Simulation summary

Si(110) surface with each topmost Si atom bonded to one H atom, etch step (*Si)(*SiH)SiF2 → the surface without it + SiF2(g) (SiF2 leaving; once the site has reacted with 1 HF), 1.25 nm² cell by r²SCAN+rVV10 -> difference in outward supercell dipole between the transition state and the starting surface (TS minus surface) 0.02 e Å, outward dipole difference per cell, μ<sub>final</sub> − μ<sub>initial</sub>, between the surfaces after and before the step, with any gaseous product desorbed 0.15 e Å
a-Si<sub>3</sub>N<sub>4</sub> surface bearing 4.3 NH<sub>2</sub> groups and 4.3 NH groups per nm², reaction N-H* + MoCl5 → N-MoCl4* + HCl at a full inhibitor layer of acetic acid (bound by AcOH + NH2* → C2H3O2* + NH3; 4.3 per nm²), less one molecule per cell,, 1.16 nm² cell by HSE06-D3(BJ)//r²SCAN+rVV10 (remark: not checked against measurements; a higher saddle may lie on the way; from a constrained structure, not a true saddle; its edge-sharing tetrahedra may be unusually reactive; one patch of a glass that a learned potential made; the slab has a lower form) -> transition-state energy referenced to the reactants at infinite separation -1.15 eV, activation barrier from the adsorbed state 0.17 eV, shift of the transition-state energy by the inhibitor, inhibited less uninhibited surface, each at its best site 0.12 eV
bixbyite In<sub>2</sub>O<sub>3</sub>, interstitial tungsten by HSE06 (remark: a lower state may be missing; spin-orbit coupling matters here, and is left out; a less sure level; less sure for a partly filled d or f shell; the host's gap may be too narrow; this method missed its lab check) -> (+5/+4) defect level above the top of the valence band 1.69 eV, (+5/+4) defect level below the bottom of the conduction band 0.91 eV
Sn single atom on pristine 1T-phase HfS<sub>2</sub> monolayer, free-standing, at the transition state for passing through by r²SCAN+rVV10 -> distance of the atom from the monolayer mid-plane 0.92 Å, net atomic charge of Sn from Bader analysis 0.28 e, Sn magnetic moment (Hirshfeld) 0.00 μB, total spin moment of the cell 0 μB, shortest tin–sulfur distance 2.50 Å, shortest tin–hafnium distance 2.73 Å
appearance of Cl⁺ from gaseous SnH<sub>2</sub>Cl under electron impact (co-products: SnH<sub>2</sub> + 2 e⁻) by ωB97M-V//ωB97X-D3(BJ) (remark: not checked against measurements) -> thermochemical reaction threshold ΔE(0 K) 15.84 eV
amorphous InGaZnO4, O atom (neighbours Ga at 1.87 Å (which has 4 O), In at 2.09 Å (6 O), In at 2.13 Å (5 O), Zn at 2.31 Å (5 O)), defect-free, quenched sample 7, rearranged to a lower form, 1 eV broadening, energy scale calibrated to ZnO's measured peak by r²SCAN with half a core hole (remark: not checked against measurements; a learned potential made the glass) -> O K-edge XAS peak cross-section (1st of 2 peaks) 1.25 Mb, O K-edge absorption cross section at the 2nd of 2 peaks 0.92 Mb
the gas-phase dissociative ionization e⁻ + NiCpH → NiH⁺ + Cp + 2 e⁻ by ωB97M-V//ωB97X-D3(BJ) (remark: not checked against measurements; unsure, as CCSD(T) disagrees) -> thermochemical reaction threshold ΔE(0 K) 11.29 eV
gaseous As(vinyl)⁻, doublet, anion of: vinylarsenic by ωB97X-D3(BJ) -> ZPE correction 1.098 eV, lowest harmonic vibrational frequency 291 1/cm, ω<sub>max</sub> (harmonic) 3184 1/cm
reaction AlH2(dmap)* → AlH(dmap)* + H* on Cu(111), dmap: 1-dimethylamino-2-propoxide by optB88-vdW//rev-vdW-DF2 (remark: this method puts whole depositions too far uphill) -> reaction energy at infinite separation of the adsorbed species -0.21 eV
zincblende BP (F-43m), interstitial copper, charge +1, no free-carrier scattering, 1e20 defects/cm³ by PBEsol (partly with r²SCAN force constants) + T-matrix and Boltzmann transport (remark: the same calculation in r2SCAN missed its lab check on dopants that give free carriers) -> relative lowering of the 300 K lattice thermal conductivity 63 %, additional thermal resistivity at 300 K 3.5 m K/kW
solution-phase Si-Si bond oxidation of Si(SiH<sub>3</sub>)F<sub>2</sub>-SiH<sub>3</sub> (Si cluster model, oxidizer: Br<sub>2</sub>, solvent: water), 3 further explicit waters, etchant at 1 mol/L, one-step oxidation by PBE0-D3(BJ)/SMD//B3LYP-D4 (remark: this method missed its lab check; the change with temperature is unreliable) -> log₁₀(k<sub>TST</sub>/s⁻¹) per bond (80 °C, [etchant] = 1 M) 0.5
HfCuGe<sub>2</sub> (P4/nmm), r2SCAN structure by LAK + Boltzmann transport with a constant relaxation time (remark: the same calculation in r2SCAN missed its lab check on Hall coefficients for a constant mean free path) -> ordinary R<sub>H</sub> (B ∥ a, B → 0, 295 K) 4.30 ×10⁻¹⁰ m³/C, 295 K low-field ordinary Hall coefficient (B along c, electrons negative, holes positive) 0.294 ×10⁻¹⁰ m³/C, 295 K ordinary Hall coeff. (low field, avg. over directions, − for electrons, + for holes) 2.97 ×10⁻¹⁰ m³/C
aqueous cleavage of the Si-O bond of Si(CH2SiH3)(OH)2-OSiH3 (a cluster model of a low-k film or a silane's monolayer) by H3PO4, 3 further explicit waters, etchant at 1 mol/L, associative path by ωB97M-V/SMD//B3LYP-D4 (remark: this method missed its lab check) -> gas-phase electronic contribution to ΔG‡ at 25 °C -27.0 kJ/mol, solvation part of ΔG<sub>act</sub> (continuum model, T = 25 °C) 47.0 kJ/mol, ΔZPE‡ at 25 °C 3.5 kJ/mol, thermal enthalpy contribution to ΔG‡ at 25 °C -6.2 kJ/mol, entropy correction (-TΔS) to the Gibbs activation energy at 25 °C 71.2 kJ/mol
amorphous HfO2 with 6.7 OH per nm², after replacing 1.7 OH per nm² by Br, 1.20 nm² cell by rev-vdW-DF2//r²SCAN+rVV10 (remark: a rebuilt layer, which a real surface needn't reach; one patch of a glass that a learned potential made) -> ΔE<sub>vac</sub> vs. the unmodified surface (referenced to the potential deep in the slab) 0.96 eV
amorphous In-Zn oxide (In:Zn = 1:1), O atom (bonded to 3 In and 1 Zn; to 2 In and 1 Zn without the defect; 3.01 Å from the defect) at an O vacancy holding one H (charge +1; as H on metal; the missing O was bonded to 2 In and 1 Zn; nearest metals In at 2.0 Å, Zn at 2.1 Å, In at 2.2 Å, In at 3.1 Å and Zn at 3.7 Å) by LAK on r²SCAN geometries (remark: such values missed their lab check; a learned potential made the glass) -> ¹⁷O quadrupolar coupling constant C_Q 1.38 MHz
α-quartz SiO2 (P3221), Sn on Si's site next to a vacancy of O, charge -1, spin 1/2, about C1 symmetry, nucleus: O with 1 Si at 1.57 Å and 1 Sn at 2.04 Å, 2.04 Å from the atom with the most spin by HSE06 -> isotropic ¹⁷O hyperfine constant A<sub>iso</sub> -119 MHz, b(¹⁷O) in A∥ = a + 2b -14.0 MHz, e²qQ/h for ¹⁷O -4.14 MHz, quadrupole asymmetry parameter 0.56, N↑ − N↓ in the atom's Voronoi cell 0.100 electrons, s-projected spin magnetization within the atom's PAW sphere 0.013 electrons
bare Ru(0001) surface, surface Ru atom (bonded to H and 9 Ru; level with the adsorbate-free surface's top heavy atom; one of 4 alike) beside reacted H2Se (split into Se (on Ru) and 2 × H (on Ru)), coverage 0.99 per nm² by PBEsol ΔSCF on r²SCAN+rVV10 geometries (remark: its lab check passed, but had no case like this; other products may be lower) -> ruthenium 3d5/2 electron binding energy below the Fermi level after calibration against a single experimental peak 279.70 eV, ΔBE(Ru 3d5/2) vs. the substrate peak -0.29 eV
bare Si(001)-(2×1) surface, biaxial strain +1.5%, reaction Sb (adatom) + Si (top layer) → Sb (top layer) + Si (adatom) (incorporation of an adatom), 2.44 nm² cell by rev-vdW-DF2//r²SCAN+rVV10 (remark: not checked against measurements) -> incorporation energy (negative if favourable) -0.28 eV
C-for-O substitution near the interface of a-SiO<sub>2</sub> capping a-InGaZnO<sub>4</sub> (model 2), 6.6 Å into the amorphous InGaZnO4 from interface 1 by TASK (remark: one site in one model; a metastable level in HSE06; the glass itself may hold the carrier; includes a wider rearrangement of the stack; an unsure charge correction; the same calculation in HSE06 missed its lab check) -> thermodynamic charge-state transition energy (+3/+2) measured from the valence band top of amorphous InGaZnO<sub>4</sub> 0.89 eV
aqueous conversion of [Bi(C6H4O2)(H2O)3]⁺ (roughly square pyramidal, singlet, ligand bound by 2 phenolic O) to [Bi(C6H4O2)(H2O)4]⁺ (octahedral, singlet, ligand bound by 2 phenolic O), balanced by liquid water; ligand, in any protonation state: catecholate by ωB97M-V/SMD//B3LYP-D4 with no outer waters (remark: not checked against measurements) -> change in standard Gibbs free energy at 25 °C 6.2 kJ/mol
gas-phase dissociative ionization e⁻ + C6H5I → Ph⁺ + I + 2 e⁻, parent molecule: iodobenzene by r²SCAN-D4//ωB97X-D3(BJ) -> thermochemical reaction threshold ΔE(0 K) 10.95 eV
antipolar orthorhombic (Pbca) ZrO2 with Gd on 6.25% of the cation sites, Si on 3.12% of the cation sites and compensating vacancies on 1.56% of the O sites, stress-free, one quasi-random Zr29Gd2SiO63 cell by PBEsol (remark: not checked against measurements) -> shortest pseudocubic lattice parameter 5.048 Å, median of the three pseudocubic lattice parameters 5.098 Å, longest pseudocubic lattice parameter 5.247 Å
Ba-doped SrTiO<sub>3</sub> perovskite (4 Ba replacing Sr per 8 f.u.), one quasi-random cell, (001) film clamped to the lattice of SrRuO3, space group P42mc, pseudocubic axes a ≤ b, single domain at 0 K and fixed strain by LDA (remark: the same calculation in r2SCAN+rVV10 missed its lab check; for one orientation of the dopants; the cell is polar, so this may be a frozen ferroelectric's response; r2SCAN+rVV10 missed a lab check of how strain shifts anatase's soft mode; omits the quantum motion that keeps real SrTiO3 non-polar) -> induced out-of-plane polarisation at a field of 1 MV/cm, in the softer sense 6.53 μC/cm², out-of-plane energy storage density at 1 MV/cm (softer polarity) 3.61 J/cm³
Lu-doped wurtzite Al<sub>0.83</sub>Sc<sub>0.17</sub>N with Lu on 12.5% of cation sites, stress-free, one quasi-random Al34Sc8Lu6N48 cell, uniform polarization reversal through the layered hexagonal structure by r²SCAN+rVV10 -> average anion displacement relative to the cations 1.077 Å, effective charge per anion over the polarization reversal path -3.01 e
SiCl<sub>2</sub>-adsorbed hydroxylated anatase TiO<sub>2</sub> (001) surface, 4.7 terminal OH groups/nm², coverage 0.78 per nm², intact by r²SCAN+rVV10 (remark: the gap nearly closes, so it's sensitive to the cell and method; the real surface's reconstruction is left out; a bond of the surface opens) -> substrate deformation energy E<sub>def</sub>,sub 4.80 eV, adsorbate preparation energy 0.08 eV, interaction energy of adsorbate and substrate frozen in their adsorbed geometries -8.24 eV, change in nonlocal dispersion energy on adsorption -0.29 eV, ΔE<sub>ZPE</sub> on adsorption 0.10 eV, harmonic wavenumber of the highest-frequency adsorbate mode 910 1/cm
Be + Be system (two neutral atoms in free space), lowest electronic state found, head-on collision, by centre-of-mass energy by scalar-relativistic LDA (remark: not checked against measurements) -> classical turning point at 1 eV 1.604 Å, classical turning point at 3 eV 1.384 Å, classical turning point at 10 eV 1.037 Å, classical turning point at 30 eV 0.681 Å, classical turning point at 100 eV 0.4268 Å, classical turning point at 300 eV 0.2615 Å
La,Al-codoped m-HfO<sub>2</sub> (P21/c), 6.25% La and 6.25% Al per cation site, compensating V_O on 3.12% of O sites, stress-free, one quasi-random Hf28La2Al2O62 cell by LDA (remark: not checked against measurements; the polar phase is strongly distorted) -> relative energy with respect to the ferroelectric Pca2_1 phase -21.5 meV per formula unit
electron-impact ion-pair formation from gas-phase BF<sub>2</sub>(NH<sub>2</sub>) giving BF(NH<sub>2</sub>)⁺ and F⁻ by r²SCAN-D4//ωB97X-D3(BJ) (remark: not checked against measurements) -> thermochemical reaction threshold ΔE(0 K) 11.18 eV
gaseous Si(nPr)(OMe)⁻, doublet, anion of: methoxo(propyl)silicon by ωB97X-D3(BJ) -> Hirshfeld charge on Si -0.29 e, Hirshfeld charge on the propyl ligand -0.36 e, methoxo ligand charge (Hirshfeld) -0.35 e, Hirshfeld N<sub>α</sub> − N<sub>β</sub> for the Si atom 0.75, Hirshfeld spin population on the propyl ligand 0.14, OCH3 group spin population (Hirshfeld) 0.11
reaction Al(hfac)(CH3)* → Al(hfac)* + CH3* on Al-terminated θ-CuAl2(001), hfac: hexafluoroacetylacetonate by rev-vdW-DF2 (remark: this method missed its lab check) -> E<sub>TS</sub> − E<sub>IS</sub>, with the adsorbed reactant as initial state 1.52 eV
the reaction SiBr2Cl2* → SiBr2Cl* + Cl* on Si-terminated C49-TiSi2(021) (axes a < c < b) by r²SCAN+rVV10//rev-vdW-DF2 (remark: not checked against measurements) -> reaction energy at infinite separation of the adsorbed species -1.34 eV
Br-atom loss on electron ionization of gaseous SiFClBr (products: SiFCl⁺ + Br + 2 e⁻) by ωB97M-V//ωB97X-D3(BJ) (remark: not checked against measurements) -> thermochemical reaction threshold ΔE(0 K) 11.95 eV